## fluorite-type NiSi$_{2}$
r2SCAN results
lattice parameter along the a axis: 5.386 Å
lab value: a = 5.41 Å (C1 (CaF2 type))

## thermal ALD of Ir on Ir(211) using CpIr(1,3-butadiene) and CH$_{3}$OH, doses: 10 Pa for 2 s then 100 Pa for 10 s, with 5 s purges
a mean-field microkinetic model on r2SCAN+rVV10//rev-vdW-DF2 (worse than guessing on published processes) results
remark: this model missed its lab check; every site acts as a step edge in the model; the precursor already loosens a ligand as it lands; the model has no sink for the precursor's carbon, so any that stays limits growth; no growth of Ir, with solid C favoured; that may be false, as this functional puts deposition too far uphill; not yet steady
net GPC (Ir, 100 °C): 0.022 atoms/nm²

## the second transition state in the aqueous cleavage of the Si-O bond of Si(OSiH3)(CH3)2-OSiH3 (a cluster model of a low-k organosilicate) by acid hydrolysis with H3O⁺, 3 further explicit waters, etchant at 1 mol/L, associative path; at this point: Si-O breaks
ωB97M-V/SMD//B3LYP-D4 results
bond order (Wiberg) of the Si–O linkage to the departing fragment: 0.18
partial charge on the central Si from IAO population analysis: 1.67 e
partial charge on the leaving oxygen from intrinsic atomic orbital analysis: -0.87 e

## H-precovered 4H-SiC(000$\bar{1}$) surface with bilayer steps, bare only where the reaction needs open sites, reaction SiHCl3(g) → SiHCl2* + Cl* (dissociative adsorption) at two neighbouring atoms of a step's edge (bare Si and bare Si), 2.62 nm² cell
transition-state theory on RPBE//r2SCAN+rVV10 results
remark: r2SCAN+rVV10 missed its lab check on barriers; a lower path may exist; a spin crossing wasn't calculated; a structure isn't fully relaxed; its electronic state is in doubt
log10 of the gas-surface reaction rate in s⁻¹ per free site at a reactant gas pressure of 1 Torr and 1100 °C: -0.1
log10 of the gas-surface reaction rate in s⁻¹ per free site at a reactant gas pressure of 1 Torr and 1350 °C: 0.4
log10 of the gas-surface reaction rate in s⁻¹ per free site at a reactant gas pressure of 1 Torr and 1600 °C: 0.7

## TiO$_{2}$ (rutile, P4₂/mnm, clean (110) surface), reaction Ti(HCOO)* + HCOOH(g) → Ti(HCOO)2* + H* (on O) at a top Ti atom (originally bonded to 5 O), 1.15 nm² cell
RPBE//r2SCAN+rVV10 results
remark: not checked against measurements; a state may be metastable; sensitive to the slab's thickness
ΔE of ligand uptake: 0.40 eV

## H-covered Si(110) surface, apart from the reacting sites, reaction CH3* + H* → CH4(g) (recombinative desorption) at two bonded surface atoms (Si-CH3 and Ge-H), 1.25 nm² cell
transition-state theory on HSE06-D3(BJ)//r2SCAN+rVV10 with a CCSD(T) cluster correction results
remark: r2SCAN+rVV10 missed its lab check on barriers; a higher saddle may lie on the way
decadic logarithm of the kinetic constant for passing over the barrier, k in s⁻¹, at 400 °C: -7.9
decadic logarithm of the kinetic constant for passing over the barrier, k in s⁻¹, at 600 °C: -3.0
decadic logarithm of the kinetic constant for passing over the barrier, k in s⁻¹, at 800 °C: 0.0
decadic logarithm of the kinetic constant for passing over the barrier, k in s⁻¹, at 1000 °C: 2.1

## B at the coincidence interface of Mo(110) with Ti-terminated TiN(111), one solute atom per 0.98 nm², matched at 14:13 surface cells, rotated by 0.8°, TiN strained by 0.2% and -2.7%
r2SCAN results
remark: not checked against measurements; an idealized interface, with no sites tried inside the TiN
segregation energy at the most stable site, relative to an interstitial site in bulk Mo (negative = favorable segregation): -1.94 eV

## ScAl7N8 (Cm), Fe on Al's site, an ordered alloy, on the 2a site with 4 N neighbours at a mean 1.91 Å
r2SCAN results
unpaired-spin count for q = +3: 2
unpaired-spin count for q = +2: 3
unpaired-spin count for q = +1: 4
unpaired-spin count for q = 0: 5
unpaired-spin count for q = -1: 4
unpaired-spin count for q = -2: 3

## a free-standing (110) film of 16 cation layers cut from rock salt (Fm-3m) GaN, bare
r2SCAN+rVV10 results
remark: not checked against measurements
surface excess stress parallel to the cell edge of length 2.98 Å (positive values indicate tension): -20.66 N/m
surface stress component perpendicular to the 2.98 Å axis (positive in tension): -11.88 N/m
magnitude of the surface shear stress along the 2.98 Å cell edge: 2.23 N/m

## SiO$_{2}$(101) surface (α-cristobalite) bearing 4.9 OH/nm² as single silanols, reaction O-Ru(C5H5)* + H2 → O-RuH* + CpH (co-reactant's ligand exchange; following O-H* + RuCp2 → O-Ru(C5H5)* + CpH; the grafted Ru is bonded to one O and one OH of the surface), 1.63 nm² cell
r2SCAN+rVV10 results
ZPE contribution to the surface reaction barrier E$_{a}$, referenced to the adsorbed reactant: 0.05 eV
ΔE$_{ZPE}$ of the TS with respect to the separated reactants: 0.21 eV
zero-point vibrational energy (ZPVE) correction to the adsorption energy of the reactant before it reacts: 0.16 eV
ΔZPE of reaction (separated reactants → separated products): 0.14 eV

## amorphous InGaZnO4 of low density (5.24 g/cm³), 17 O atoms (those within 4 Å of the defect) at an O vacancy holding one H (charge -1; as H on metal; the missing O was bonded to 2 In and 1 Ga; nearest metals In at 1.6 Å, In at 2.0 Å, In at 2.9 Å, In at 3.5 Å and Ga at 3.5 Å)
r2SCAN results
remark: not checked against measurements; a learned potential made the glass; metals trap two of the electrons, and in HSE06 such forms are almost never as stable as charge +1; without the cell's charged background, about 0.2 eV higher per unit of positive charge
average defect-induced change in the initial-state O 1s binding energy of the same atoms: -0.19 eV

## one V atom on free-standing monolayer 1H-NbS2 with one S vacancy in the upper face
RPBE on rev-vdW-DF2 geometries results
remark: not checked against measurements
energy barrier for penetration through the sheet from above, measured from the landing site: 1.24 eV
bottom-to-top penetration barrier (E$_{b}$) from the as-landed adsorbed state: 1.68 eV

## interstitial Cu in amorphous LaAlO$_{3}$, charge +1, mean over cells
r2SCAN results
remark: a learned potential made the glass
Bader charge of Cu at the start of migration: 0.57 e
net spin moment at the initial site of the migration path: 0 Bohr magnetons
shortest interatomic distance to Cu in the initial state of migration: 1.83 Å
E$_{strain}$(IS) of the amorphous host, migration: 0.79 eV

## loss of H⁺ from [Ni(C$_{6}$H$_{5}$O$_{2}$)(H$_{2}$O)$_{4}$]⁺ to give [Ni(C$_{6}$H$_{4}$O$_{2}$)(H$_{2}$O)$_{4}$] in water, ligand, in any protonation state: catecholate
ωB97M-V/SMD//B3LYP-D4 with no outer waters and a literature proton hydration energy results
remark: this method missed its lab check; the method's mean absolute error on like measurements is 4.1 log units; a structure keeps a stray imaginary mode
dissociation constant (pKa, 25 °C): 5.1
standard Gibbs energy of reaction (Δ$_{r}$G°) at 25 °C: 29.2 kJ/mol

## HBr(ads) on clean Rh(111), coverage 1.01 per nm², intact
r2SCAN+rVV10 results
remark: at best metastable, as a reacted form is lower in r2SCAN+rVV10
adsorption-induced deformation energy of the surface: 0.04 eV
adsorbate deformation energy: 0.01 eV
adsorbate-slab interaction energy, excluding deformation energies: -0.62 eV
dispersion component of the adsorption energy from the nonlocal correlation functional: -0.23 eV
change in zero-point energy upon adsorption: 0.02 eV
maximum harmonic frequency of the adsorbate: 2425 cm⁻¹

## ZnTe (F-43m), interstitial H, in its lowest form at each charge
HSE06 results
remark: not checked against measurements
relaxation volume at charge -1, Fermi level at the top of the valence band: 4.6 Å^3
relaxation volume for q = -1, E$_{F}$ at the CBM: -12.9 Å^3
lowest (most negative or least positive) strain derivative of the formation energy among defect orientations, (001) biaxial tension, charge state -1, Fermi level at the valence band maximum: -16 meV/%
maximum dE_f/dε over defect orientations for biaxial tensile strain in the (001) plane, q = -1, E$_{F}$ at the VBM: -5 meV/%
dE_f/dε for uniaxial stress ∥ [110] (ε > 0 in tension, q = -1, E$_{F}$ = E$_{VBM}$, min. over orientations): -10 meV/%
formation energy change per unit tensile strain under [110] uniaxial stress, highest value over orientations, q = -1, E$_{F}$ at the valence band maximum: 5 meV/%